Simulation summary

Q: What does GGA-PBEsol give for the band of the C-O stretch of CO bonded to Mo (the lower in wavenumber of 2 such; 4 modes per cell) at the reacting site after the step Mo(CO)6 → Mo(CO)5* + CO on (101) surface of α-cristobalite SiO<sub>2</sub> with 4.9 Q³ silanols/nm² (1.6 nm² cell) (remark: such values missed their lab check in r2SCAN+rVV10; the product may have lower forms)?
A: The intensity-weighted band center in the harmonic approximation is 1961 cm^-1.

Task: estimate the GGA-PBEsol result for the band of the rock of CH3 bonded to Ru and Si (the 2nd highest in wavenumber of 3 such; one mode per cell) at the reacting site before the step Cl* + SiMe3* → SiMe3Cl (earlier: SiMe3Cl dissociates at its bond to Cl) on pristine Ru(0001) slab (1.0 nm² cell) (remark: such values missed their lab check in r2SCAN+rVV10).
Answer: harmonic frequency 731 cm^-1

Q: What does GGA-PBEsol give for the band of the rock of OH2 bonded to Zn (mixed with the wag of OH2 bonded to Zn; bend of OH bonded to three Zn; 4 modes per cell) on hydroxylated wurtzite ZnO(10-10) surface with 3.0 terminal OH, 3.0 bridging OH and 3.0 adsorbed H<sub>2</sub>O per nm² (1.3 nm² cell) (remark: such values missed their lab check in r2SCAN+rVV10)?
A: The intensity-weighted band center in the harmonic approximation is 1071 cm^-1.

Q: What does r²SCAN+rVV10 give for the band of the bend of SiH bonded to three Si (4 modes per cell) at the reacting site after the step SiH2Cl* → SiH* + HCl(g) (at two bonded surface atoms (Si-SiH2Cl and Si-H)) on otherwise H-covered Si(110) (1.3 nm² cell) (remark: the product may have lower forms)?
A: The intensity-weighted band center in the harmonic approximation is 624 cm^-1 and the ν̃_harm with H replaced by ²H is 469 cm^-1.

Q: What does RPBE at r²SCAN's lattice give for the O-O pair (O<sub>C</sub>–O<sub>i</sub>) in 4H-SiC (4H polytype, charge 0, C1 but nearly Cs symmetry, local vibrational mode: the 2nd highest of 3, an asymmetric Si-O-Si stretch)?
A: The harmonic vibrational frequency is 1089 cm^-1.

Q: What does GGA-PBEsol give for the band of the bend of OH bonded to two Zr (the higher in wavenumber of 2 such; 3 modes per cell) on hydroxylated (-111) facet of monoclinic ZrO<sub>2</sub> holding 2.3 H<sub>2</sub>O molecules per nm² alongside 2.3 terminal and 2.3 bridging OH groups per nm² (1.3 nm² cell) (remark: such values missed their lab check in r2SCAN+rVV10)?
A: The intensity-weighted band center in the harmonic approximation is 949 cm^-1.

Task: estimate the RPBE at r²SCAN's lattice result for the Si-Si pair (Si<sub>Hf</sub>–Si<sub>Hf</sub>) in monoclinic HfO<sub>2</sub> (charge 0, C1 symmetry, local vibrational mode: the highest of 2, mainly a stretch of O-Si) (remark: its lab check passed, but had no case like this).
Answer: harmonic vibrational frequency 911 cm^-1

Q: What does r²SCAN+rVV10 give for the band of the wag of CH2 bonded to C and Si (mixed with the rock of CH3 bonded to C; one mode per cell) at the reacting site after the step N-H* + Si(nPr)Cl3 → N-Si(nPr)Cl2* + HCl on β-Si<sub>3</sub>N<sub>4</sub>(0001) with NH<sub>2</sub> and NH coverages of 6.0 and 6.0 nm⁻² (1.5 nm² cell) (remark: such values missed their lab check in r2SCAN+rVV10; the product may have lower forms)?
A: The harmonic frequency is 1211 cm^-1 and the ν̃_harm with H replaced by ²H is 1007 cm^-1.

Q: What does r²SCAN+rVV10 give for the band of the Ga-N stretch of NH3 bonded to Ga (3 modes per cell) on GaN(0001), with NH2 on three in four of the top Ga atoms and NH3 on the rest (1.0 nm² cell) (remark: the slab has an unscreened polarization field)?
A: The intensity-weighted band center in the harmonic approximation is 475 cm^-1 and the ν̃_harm with H replaced by ²H is 442 cm^-1.

Task: estimate the r²SCAN result for Al on C's site next to interstitial H in C (Fd-3m) (charge 0, Cs symmetry, local vibrational mode: the highest of 2, an asymmetric C-H-Al stretch).
Answer: harmonic vibrational frequency 2854 cm^-1, harmonic wavenumber with deuterium substituted for the hydrogen atom of the defect 2084 cm^-1 and harmonic vibrational frequency with carbon-13 substituted for carbon-12 at a neighbouring site 1.10 Å from the defect's hydrogen atom 2849 cm^-1

Q: What does GGA-PBEsol give for the band of the Ge-H stretch of GeH bonded to three Ge (2 modes per cell) at the reacting site before the step Ge-H* + HfCl4 → Ge-HfCl3* + HCl on H-terminated Ge(100)-(2×1) (one H per dimer atom) (1.3 nm² cell)?
A: The intensity-weighted band center in the harmonic approximation is 1996 cm^-1.

Q: What does ωB97X-D3(BJ) give for gaseous PH(OH)⁻ (singlet, anion of: hydrido(hydroxo)phosphorus)?
A: The harmonic frequency 1 of 6 (lowest to highest) is 417 cm^-1, the harmonic frequency 2 of 6 (lowest to highest) is 667 cm^-1, the harmonic frequency 3 of 6 (lowest to highest) is 918 cm^-1, the harmonic frequency 4 of 6 (lowest to highest) is 1007 cm^-1, the harmonic frequency 5 of 6 (lowest to highest) is 2242 cm^-1 and the harmonic frequency 6 of 6 (lowest to highest) is 3908 cm^-1.

Q: What does ωB97X-D3(BJ) give for gaseous CrOCl (name: chlorooxochromium)?
A: The harmonic frequency 1 of 3 (lowest to highest) is 139 cm^-1, the harmonic frequency 2 of 3 (lowest to highest) is 431 cm^-1 and the harmonic frequency 3 of 3 (lowest to highest) is 1019 cm^-1.

Task: estimate the GGA-PBEsol result for the band of the bend of OH bonded to Ta (the highest in wavenumber of 3 such; one mode per cell) on amorphous Ta<sub>2</sub>O<sub>5</sub> slab bearing 4.7 OH per square nanometer of surface (1.3 nm² cell) (remark: such values missed their lab check in r2SCAN+rVV10; one small patch, and a learned potential made the glass).
Answer: harmonic frequency 985 cm^-1

Q: What does PBEsol at r²SCAN's lattice give for the C-Mo pair (C<sub>O</sub>–Mo<sub>In</sub>) in cubic In<sub>2</sub>O<sub>3</sub> (charge +3, C1 symmetry, local vibrational mode: the 2nd highest of 2) (remark: its lab check passed, but had no case like this)?
A: The harmonic vibrational frequency is 664 cm^-1.

Q: What does GGA-PBEsol give for the band of the O-H stretch of hydrogen-bonded OH bonded to two Al and Hf (2 modes per cell) at the reacting site after the step O-H* + HfI4 → O-HfI3* + HI on hydroxylated α-Al<sub>2</sub>O<sub>3</sub>(0001) with a bridging OH density of 15.3 nm⁻² (1.4 nm² cell) (remark: such values missed their lab check in r2SCAN+rVV10; the product may have lower forms)?
A: The intensity-weighted band center in the harmonic approximation is 3152 cm^-1.